First-principles data

## strontium hydride bromide (SrHBr) in P4/nmm, no. 129
DFT (r2SCAN) results
remark: without LO-TO splitting
top optical phonon: 927 cm-1